* TiV3Ga2 [C2/m]: r²SCAN average Bader volume of Ti 11.7 Å3, average Bader volume of V 13.1 Å3, average Bader volume of Ga 18.1 Å3
* NpI4Cl [I4/m]: r2SCAN+rVV10 average Bader volume of Np 19.8 Å3, average Bader volume of I 48.4 Å3, average Bader volume of Cl 31.9 Å3
* C4H12Cl4FeP [P63mc]: r2SCAN+rVV10 average Bader volume of Fe 11.1 Å3, average Bader volume of C 13.2 Å3, average Bader volume of P 6.2 Å3, average Bader volume of H 6.3 Å3, average Bader volume of Cl 33.1 Å3
* Sc6Rh5Ir [Cmmm]: r²SCAN average Bader volume of Sc 10.0 Å3, average Bader volume of Rh 22.7 Å3, average Bader volume of Ir 25.4 Å3
* CeB6 [Pm-3m]: r²SCAN average Bader volume of Ce 19.1 Å3, average Bader volume of B 8.5 Å3
* LiVO(AsO4) [Pnma]: r2SCAN+U average Bader volume of Li 3.1 Å3, average Bader volume of V 7.2 Å3, average Bader volume of As 7.6 Å3, average Bader volume of O 14.6 Å3
* Ba2CaPd2 [Immm]: r²SCAN average Bader volume of Ba 33.0 Å3, average Bader volume of Ca 19.7 Å3, average Bader volume of Pd 38.8 Å3
* BaMg2Ag3 [Cmcm]: r²SCAN average Bader volume of Ba 30.9 Å3, average Bader volume of Mg 8.3 Å3, average Bader volume of Ag 34.3 Å3
* CsZnCl3 [C2/m]: r2SCAN+rVV10 average Bader volume of Cs 37.4 Å3, average Bader volume of Zn 12.5 Å3, average Bader volume of Cl 33.1 Å3
* Fr2CuTaS4 [Fddd]: r2SCAN+rVV10 average Bader volume of Fr 42.5 Å3, average Bader volume of Cu 13.8 Å3, average Bader volume of Ta 14.3 Å3, average Bader volume of S 33.7 Å3
* Y3Rh7As4 [C2/m]: r²SCAN average Bader volume of Y 14.0 Å3, average Bader volume of Rh 17.9 Å3, average Bader volume of As 17.1 Å3
* K2FeBr4 [P-1]: r2SCAN+U+rVV10 average Bader volume of K 22.0 Å3, average Bader volume of Fe 14.2 Å3, average Bader volume of Br 42.3 Å3
* Rh2Cd5 [Pbam]: r²SCAN average Bader volume of Rh 19.1 Å3, average Bader volume of Cd 18.8 Å3
* Ba3Mg4Ag2 [C2/m]: r²SCAN average Bader volume of Ba 34.4 Å3, average Bader volume of Mg 26.9 Å3, average Bader volume of Ag 46.7 Å3
* Au2Al2Sn [P63/mmc]: r²SCAN average Bader volume of Au 31.2 Å3, average Bader volume of Al 8.2 Å3, average Bader volume of Sn 20.8 Å3
* Ba6BiAs2P [P21/c]: r2SCAN+rVV10 average Bader volume of Ba 34.2 Å3, average Bader volume of Bi 66.7 Å3, average Bader volume of As 55.1 Å3, average Bader volume of P 46.4 Å3